PBEsol gives the Σ43 (335)[1-10] symmetric tilt grain boundary in fcc Cu (tensile test normal to the boundary, 0 K, zero in-plane strain, 44-site bicrystal, min. width 2.5 Å, GB separation 12 Å) (remark: not checked against measurements; the cell's two boundaries interact) an ITS change from bulk (same loading direction, primitive cell) of -21.3 %.
PBEsol predicts that the RuAl Σ3 (111)[1-10] symmetric tilt grain boundary (CsCl-type structure) (tensile test normal to the boundary, 0 K, zero in-plane strain, 28-site bicrystal, min. width 4.2 Å, GB separation 12 Å) (remark: not checked against measurements) has an ITS change from bulk (same loading direction, primitive cell) of -10.0 %.
RPBE predicts that the Σ11 (113)[1-10] symmetric tilt grain boundary in fluorite NiSi2 (tensile test normal to the boundary, 0 K, zero in-plane strain, 42-site bicrystal, min. width 3.8 Å, GB separation 12 Å) (remark: not checked against measurements; the boundary gave way in part first, so it may depend much on the loading steps) has an ITS change from bulk (same loading direction, primitive cell) of -22.8 %.